{"compound": "GaAlNb3Ta5Ge2", "space_group": "P1", "method": "r2SCAN", "average distance from Nb to its 15 nearest neighbors [Å]": 3.070}